DFT results

We ran HSE03 on a substitutional aluminum impurity at the tin site in HfTaSn2S8 (C2/m) (1 in 4) and found that its density of states within about 0.4 eV of the Fermi level is 0.239 states/eV per atom.
When LaTi2AlO6 (Pmc21) is calculated with BEEF-vdW, the density of states within about 0.4 eV of the Fermi level is 0.480 states/eV per atom.
When CaMgAg4In2 (C2/m) is calculated with mBEEF, the density of states within about 0.4 eV of the Fermi level is 0.309 states/eV per atom.
When a substitutional bismuth impurity at the germanium site in Si2GeSn (P-3m1) (1 in 8) is calculated with GGA-PBEsol, the density of states within about 0.4 eV of the Fermi level is 0.161 states/eV per atom.